| Crystal | Symmetry | Method | Result | observed |
|---|---|---|---|---|
| cubic Laves phase Mo2Hf | - | r²SCAN+rVV10 | total magnetic moment per atom 0.00 μ_B/atom | - |
| ordered Mg0.5Zn0.5Te | P-4m2 | r²SCAN+rVV10 | largest eigenvalue of κ_lat (r2SCAN, phonon BTE, T = 300 K) 12.40 W m-1 K-1 | - |
| wurtzite-derived Zn2PN3 | - | Boltzmann equation in r²SCAN | r2SCAN BTE coherent share of κ_lat at 300 K 0.64 %; lattice thermal conductivity anisotropy ratio κ_max/κ_min at 300 K (BTE, r2SCAN) 1.26; κ_lat along the lowest-conductivity axis (T = 300 K, BTE, r²SCAN) 26.75 W m-1 K-1; mean phonon Γ/ω at 300 K (r2SCAN BTE) 1.06 %; directionally averaged lattice contribution to the thermal conductivity at 300 K (DFT, r2SCAN) 29.96 W m-1 K-1 | - |
| m-hafnium oxide | - | r²SCAN+U | theoretical density 10.10 g/cm^3; E_hull (compound itself excluded from the hull) -397 meV per atom | density 10.3 g/cm³ (monoclinic, powder) |
| AuGd (211) | Pm-3m | r2SCAN | surface energy σ 1.05 J/m^2 | - |
| stannite Cu2ZnSiTe4 | I-42m | r2SCAN | total magnetic moment per atom 0.00 μ_B/atom | - |
| Zn2CaO3 | Cmc21 | r2SCAN | shear elastic modulus 29 GPa; tensile modulus 81 GPa | - |
| Hf3SiC2 | P63/mmc | r2SCAN | shear elastic modulus 137 GPa; tensile modulus 332 GPa | - |
| tetragonal thallium indium diselenide | - | strained cells' stresses (r²SCAN+rVV10) | AMSET input longitudinal modulus 54 GPa | - |
| calcite-type gallium borate | R-3c | r2SCAN | lowest zone-center optical phonon frequency 223 cm⁻¹; frequency of the highest optical mode at q = 0 neglecting LO–TO splitting 1251 cm⁻¹ | - |
| NiLa2Si | Pmc21 | r²SCAN+rVV10 | total magnetic moment per atom 0.00 μ_B/atom | - |
| PaCF | R-3m | HSE06 | calculated band-gap energy 1.39 eV | - |
| SmPdGa | Pnma | isotropic Eliashberg theory in r²SCAN | Tc obtained from the isotropic Eliashberg equations with the r²SCAN functional 1.5 K | - |
| Ag6BaO4 | Pnna | r²SCAN with independent particles and HSE06's gap | polarization-dependent absorption edge shift 0.12 eV; ε∞ (IPA) 5.74 | - |
| Al5Se8 | F-43m | PBEsol | volume 21.4 Å^3/atom | - |
| NbPd5Ag2 | I4/mmm | r²SCAN with the coupling to phonons | Sommerfeld constant γ from r2SCAN 6.44 mJ/(mol K²) | - |